{"formula": "amorphous Ga-Zn-O with Ga:Zn = 5:1", "case": "Ga atom (with a share of the trapped electrons; neighbours O at 1.87, 1.89 and 1.95 Å; nearest metal Ga at 2.43 Å; 1.6 Å from the defect) at an O vacancy holding one H (charge -1; as H on metal; the missing O was bonded to 3 Ga and 1 Zn; nearest metals Ga at 1.6 Å, Ga at 1.7 Å, Ga at 2.3 Å, Zn at 2.6 Å and Ga at 3.4 Å)", "xc": "r2SCAN", "remark": "not checked against measurements; a learned potential made the glass; metals trap two of the electrons; without the cell's charged background, about 0.2 eV higher per unit of positive charge; with the core hole its sign may differ", "initial-state Ga 1s binding-energy shift (relative to its element's mean in the defect-free film) [eV]": -0.28, "initial-state Ga 1s binding-energy shift (relative to the same atom without the defect) [eV]": -0.27}
{"formula": "glassy Ga2O3", "case": "Ga atom (bonded to 4 O; 3.35 Å from the defect) at an O vacancy (charge 0; the missing O was bonded to 3 Ga; nearest metals Ga at 1.4 Å, Ga at 1.5 Å, Ga at 2.8 Å, Ga at 3.2 Å and Ga at 3.3 Å)", "xc": "r2SCAN", "remark": "not checked against measurements; a learned potential made the glass; with the core hole its sign may differ", "initial-state Ga 1s binding-energy shift (relative to its element's mean in the defect-free film) [eV]": 0.56, "initial-state Ga 1s binding-energy shift (relative to the same atom without the defect) [eV]": 0.17}
{"formula": "amorphous indium gallium zinc oxide with an atomic ratio of In:Ga:Zn = 1:4:1", "case": "Ga atom (bonded to 4 O; 3.82 Å from the defect) at interstitial H (charge -1; as H on metal; nearest metals Ga at 1.6 Å, Zn at 1.8 Å, Ga at 2.8 Å, Ga at 2.9 Å and Ga at 3.0 Å)", "xc": "r2SCAN", "remark": "not checked against measurements; a learned potential made the glass; usually not the lowest form at this charge; without the cell's charged background, about 0.2 eV higher per unit of positive charge; with the core hole its sign may differ", "initial-state Ga 1s binding-energy shift (relative to its element's mean in the defect-free film) [eV]": -0.18, "initial-state Ga 1s binding-energy shift (relative to the same atom without the defect) [eV]": -0.47}
{"formula": "amorphous In-Ga-O with In:Ga = 1:1", "case": "Ga atom (neighbours O at 1.81, 1.84, 1.88 and 1.89 Å; nearest metal Ga at 3.18 Å; 2.4 Å from the defect) at interstitial H (charge +1; as a hydroxyl; nearest metals Ga at 2.4 Å, Ga at 2.7 Å, In at 2.8 Å, In at 2.8 Å and In at 2.8 Å)", "xc": "r2SCAN", "remark": "not checked against measurements; a learned potential made the glass; without the cell's charged background, about 0.2 eV higher per unit of positive charge; with the core hole its sign may differ", "initial-state Ga 1s binding-energy shift (relative to its element's mean in the defect-free film) [eV]": 0.43, "initial-state Ga 1s binding-energy shift (relative to the same atom without the defect) [eV]": 0.34}
{"formula": "amorphous Ga-Zn-O with Ga:Zn = 2:1", "case": "Ga atom (bonded to 4 O; 2.84 Å from the defect) at interstitial H (charge -1; as a hydroxyl; nearest metals Ga at 2.4 Å, Ga at 2.5 Å, Ga at 2.6 Å, Ga at 2.8 Å and Zn at 3.0 Å)", "xc": "r2SCAN", "remark": "not checked against measurements; a learned potential made the glass; metals trap two of the electrons; includes a lasting rearrangement of the glass; without the cell's charged background, about 0.2 eV higher per unit of positive charge; with the core hole its sign may differ", "initial-state Ga 1s binding-energy shift (relative to its element's mean in the defect-free film) [eV]": 0.31, "initial-state Ga 1s binding-energy shift (relative to the same atom without the defect) [eV]": -0.01}
{"formula": "amorphous In-Ga-Zn oxide (In:Ga:Zn = 3:2:1)", "case": "Ga atom (bonded to 4 O; 3.55 Å from the defect) at an O vacancy holding two H (charge +2; as one H on metal and a hydroxyl; the missing O was bonded to 2 In and 2 Ga; nearest metals Ga at 1.7 Å, In at 2.3 Å, In at 2.4 Å, Ga at 2.6 Å and In at 3.5 Å)", "xc": "r2SCAN", "remark": "not checked against measurements; a learned potential made the glass; without the cell's charged background, about 0.2 eV higher per unit of positive charge; with the core hole its sign may differ", "initial-state Ga 1s binding-energy shift (relative to its element's mean in the defect-free film) [eV]": 0.72, "initial-state Ga 1s binding-energy shift (relative to the same atom without the defect) [eV]": 0.46}
{"formula": "amorphous indium gallium zinc oxide with an atomic ratio of In:Ga:Zn = 1:3:6", "case": "Ga atom (bonded to 4 O; to 5 O without the defect; 2.27 Å from the defect) at an O vacancy (charge +2; the missing O was bonded to 1 Ga and 3 Zn; nearest metals Zn at 2.2 Å, Ga at 2.3 Å, Zn at 2.5 Å, Zn at 2.6 Å and Ga at 3.1 Å)", "xc": "r2SCAN", "remark": "not checked against measurements; a learned potential made the glass; includes a lasting rearrangement of the glass; without the cell's charged background, about 0.2 eV higher per unit of positive charge; with the core hole its sign may differ", "initial-state Ga 1s binding-energy shift (relative to its element's mean in the defect-free film) [eV]": 0.42, "initial-state Ga 1s binding-energy shift (relative to the same atom without the defect) [eV]": 0.28}
{"formula": "amorphous In-Ga-O with In:Ga = 1:2", "case": "Ga atom (bonded to 4 O; 3.48 Å from the defect) at an O vacancy (charge +2; the missing O was bonded to 1 In and 3 Ga; nearest metals Ga at 1.8 Å, Ga at 2.3 Å, In at 2.8 Å, Ga at 3.2 Å and Ga at 3.5 Å)", "xc": "r2SCAN", "remark": "not checked against measurements; a learned potential made the glass; without the cell's charged background, about 0.2 eV higher per unit of positive charge; with the core hole its sign may differ", "initial-state Ga 1s binding-energy shift (relative to its element's mean in the defect-free film) [eV]": 0.01, "initial-state Ga 1s binding-energy shift (relative to the same atom without the defect) [eV]": -0.20}
{"formula": "amorphous In-Ga-O with In:Ga = 1:5", "case": "Ga atom (bonded to 5 O; 3.70 Å from the defect) at an O vacancy (charge 0; the missing O was bonded to 3 Ga; nearest metals Ga at 1.5 Å, Ga at 1.8 Å, Ga at 2.4 Å, Ga at 2.9 Å and In at 3.6 Å)", "xc": "r2SCAN", "remark": "not checked against measurements; a learned potential made the glass; with the core hole its sign may differ", "initial-state Ga 1s binding-energy shift (relative to its element's mean in the defect-free film) [eV]": -0.15, "initial-state Ga 1s binding-energy shift (relative to the same atom without the defect) [eV]": 0.04}
{"formula": "amorphous In-Ga-Zn oxide (In:Ga:Zn = 3:1:2)", "case": "Ga atom (bonded to 4 O; 4.00 Å from the defect) at interstitial H (charge -1; as H on metal; nearest metals Zn at 1.6 Å, Zn at 1.8 Å, Zn at 3.0 Å, Zn at 3.6 Å and Ga at 3.7 Å)", "xc": "r2SCAN", "remark": "not checked against measurements; a learned potential made the glass; usually not the lowest form at this charge; includes a lasting rearrangement of the glass; without the cell's charged background, about 0.2 eV higher per unit of positive charge; with the core hole its sign may differ", "initial-state Ga 1s binding-energy shift (relative to its element's mean in the defect-free film) [eV]": -0.12, "initial-state Ga 1s binding-energy shift (relative to the same atom without the defect) [eV]": -0.12}
{"formula": "amorphous indium gallium zinc oxide with an atomic ratio of In:Ga:Zn = 1:3:2", "case": "Ga atom (neighbours O at 1.83, 1.83 and 1.94 Å; H at 1.55 Å; nearest metal Zn at 2.78 Å; 1.55 Å from the defect) at interstitial H (charge -1; as H on metal; nearest metals Ga at 1.6 Å, Zn at 2.3 Å, Zn at 2.4 Å, Ga at 2.7 Å and Zn at 3.1 Å)", "xc": "r2SCAN", "remark": "not checked against measurements; a learned potential made the glass; usually not the lowest form at this charge; without the cell's charged background, about 0.2 eV higher per unit of positive charge; with the core hole its sign may differ", "initial-state Ga 1s binding-energy shift (relative to its element's mean in the defect-free film) [eV]": 0.07, "initial-state Ga 1s binding-energy shift (relative to the same atom without the defect) [eV]": -0.15}
{"formula": "amorphous Ga-Zn-O with Ga:Zn = 1:1", "case": "Ga atom (bonded to 4 O; 3.85 Å from the defect) at interstitial H (charge -1; as H on metal; nearest metals Zn at 1.7 Å, Ga at 1.8 Å, Zn at 2.6 Å, Ga at 2.7 Å and Zn at 2.7 Å)", "xc": "r2SCAN", "remark": "not checked against measurements; a learned potential made the glass; usually not the lowest form at this charge; without the cell's charged background, about 0.2 eV higher per unit of positive charge; with the core hole its sign may differ", "initial-state Ga 1s binding-energy shift (relative to its element's mean in the defect-free film) [eV]": 0.02, "initial-state Ga 1s binding-energy shift (relative to the same atom without the defect) [eV]": -0.19}
{"formula": "amorphous indium gallium zinc oxide with an atomic ratio of In:Ga:Zn = 2:3:1", "case": "Ga atom (bonded to 6 O; 3.31 Å from the defect) at interstitial H (charge -1; as H on metal; nearest metals Ga at 1.5 Å, Ga at 2.4 Å, Ga at 2.8 Å, Ga at 3.1 Å and Ga at 3.3 Å)", "xc": "r2SCAN", "remark": "not checked against measurements; a learned potential made the glass; usually not the lowest form at this charge; includes a lasting rearrangement of the glass; without the cell's charged background, about 0.2 eV higher per unit of positive charge; with the core hole its sign may differ", "initial-state Ga 1s binding-energy shift (relative to its element's mean in the defect-free film) [eV]": -0.33, "initial-state Ga 1s binding-energy shift (relative to the same atom without the defect) [eV]": 0.01}
{"formula": "low-density amorphous InGaZnO4 (5.53 g/cm³)", "case": "Ga atom (bonded to 4 O; 2.77 Å from the defect) at interstitial H (charge -1; as H on metal; nearest metals Ga at 1.5 Å, Ga at 2.7 Å, Ga at 2.8 Å, Ga at 3.2 Å and Zn at 3.3 Å)", "xc": "r2SCAN", "remark": "not checked against measurements; a learned potential made the glass; usually not the lowest form at this charge; includes a lasting rearrangement of the glass; without the cell's charged background, about 0.2 eV higher per unit of positive charge; with the core hole its sign may differ", "initial-state Ga 1s binding-energy shift (relative to its element's mean in the defect-free film) [eV]": -0.07, "initial-state Ga 1s binding-energy shift (relative to the same atom without the defect) [eV]": 0.29}
{"formula": "amorphous In-Ga-Zn oxide (In:Ga:Zn = 2:1:2)", "case": "Ga atom (bonded to 4 O; 3.74 Å from the defect) at interstitial H (charge -1; as H on metal; nearest metals Zn at 1.7 Å, Zn at 1.7 Å, In at 3.2 Å, In at 3.2 Å and Zn at 3.5 Å)", "xc": "r2SCAN", "remark": "not checked against measurements; a learned potential made the glass; usually not the lowest form at this charge; without the cell's charged background, about 0.2 eV higher per unit of positive charge; with the core hole its sign may differ", "initial-state Ga 1s binding-energy shift (relative to its element's mean in the defect-free film) [eV]": 0.17, "initial-state Ga 1s binding-energy shift (relative to the same atom without the defect) [eV]": 0.04}